crystal	symmetry	theory	μ_0M [T]	spin polarization of the density of states at the Fermi level [%]
BaCa3Rh intermetallic	Pmma, no. 51	r2SCAN	0.037	13
strontium gallium germanide Sr5Ga2Ge	I4/mcm, no. 140	r2SCAN	0.062	62